{"formula": "Cu17In2", "sg": "R-3m", "case": "Ge substituting for In, 1 in 4", "xc": "PBEsol", "ΔE_sub [eV]": 0.87}
{"formula": "Fe5Si3", "sg": "P6_3/mcm, no. 193", "case": "substitutional Ni on the Si site, 1 of 12 replaced", "xc": "LDA", "remark": "doubtful: it includes the strain energy of another functional's geometry", "ΔE_sub [eV]": 2.33}